DFT results

compound; space group; system; method; remark; result
phosphosilicate glass (PSG) with P:Si = 1:8 (Si32P4O74 model); -; one HF molecule, transition state with closest guest–host pair H···O at 1.96 Å, in one cell's bottleneck centred 2.12 Å from the nearest atom of the glass without the guest; r²SCAN+rVV10; "the glass is a bond-switching model; a lower path may be missing"; "highest harmonic eigenfrequency of the guest with the glass immobilised 3790 cm⁻¹; harmonic vibrational frequency of the guest's 2nd highest mode with the glass atoms frozen 690 cm⁻¹; 3rd highest guest harmonic frequency in the frozen-host approximation 260 cm⁻¹; 4th highest harmonic frequency of the guest (host atoms fixed) 200 cm⁻¹; 5th highest harmonic frequency of the guest (host atoms fixed) 140 cm⁻¹"
titanium nitride (TiN); Fm-3m, #225; (5 0 1) face, unreconstructed (100) vicinal; PBEsol; not checked against measurements; surface energy per unit area 1.8 J/m^2
InGaZnO4 (amorphous, quench rate = 270 K/ps); -; "Zn atom (bonded to 4 O; to 6 O without the defect; 2.03 Å from the defect) at an O vacancy (charge 0; the missing O was bonded to 2 In and 2 Zn; nearest metals In at 1.4 Å, Zn at 2.0 Å, Zn at 2.0 Å, Zn at 3.3 Å and Ga at 3.3 Å)"; HSE06 on r²SCAN geometries; "such values missed their lab check; a learned potential made the glass; the structure isn't a minimum in HSE06; includes a lasting rearrangement of the glass"; ⁶⁷Zn NMR quadrupolar coupling parameter C_Q -9.0 MHz
gas-phase dissociation Ti(OEt)4 → Ti(OEt)3 + OEt; -; -; ωB97M-V//ωB97X-D3(BJ); "not checked against measurements; a structure keeps a stray imaginary mode"; bond dissociation energy (BDE) at 0 K 3.85 eV